Task: estimate the DFT-PBEsol result for a (11-20)-oriented surface of TiSiC2 [P3m1] (4.9 Å film).
Answer: mean distance to the nearest neighbour 1.867 Å, distance between the film's outermost nuclei 3.475 Å and shortest distance between two atoms 1.795 Å